crystal, symmetry, case, functional, remark, "initial-state O 1s BE shift vs. pristine bulk (one atom, 2.5 Å from defect center) [eV]", "initial-state O 1s BE shift vs. pristine bulk (one atom, 2.6 Å from defect center) [eV]", "initial-state O 1s BE shift vs. pristine bulk (one atom, 2.7 Å from defect center) [eV]", "oxygen 1s initial-state chemical shift in binding energy, referenced to the perfect lattice and averaged over the 2 atoms in the lower-valued of 2 distinct sets lying 2.8 Å from the centre of the defect [eV]", initial-state O 1s core-level binding energy shift relative to the pristine crystal for an atom 2.8 Å from the defect center (higher value of 2 inequivalent site types at that distance) [eV], "initial-state O 1s BE shift vs. pristine bulk (one atom, 2.9 Å from defect center) [eV]"
monoclinic HfO2, P21/c, "Ba on Hf's site next to a vacancy of O, charge 0, on the O site with 3 Hf at 2.04 to 2.14 Å", DFT (r2SCAN), such values missed their lab check, -0.42, 0.42, -0.74, -0.42, 0.62, 0.37